DFT results

crystal; space group; theory; real permittivity ε′ at 633 nm; imaginary part of the dielectric function at 633 nm
La3Pt4P4; Immm, orthorhombic; r2SCAN; 3.8; 13